Computed values

Q: What does r2SCAN give for the (0001) face of Pd3Au3Zn2Ga2Al2 [P-3m1, trigonal]?
A: The work function is 4.5 eV.

Q: What does r2SCAN give for the (10-10) surface of ReIr3 [P63/mmc]?
A: The work function is 5.4 eV.

Task: estimate the r2SCAN result for the (312) surface of tetragonal Fe2B [I4/mcm].
Answer: work function 4.4 eV
As measured, Fe2B (I4/mcm) has a work function of 3.3 eV.

Task: estimate the r2SCAN result for the (10-14) surface of TiVC2 [R-3m].
Answer: work function 4.1 eV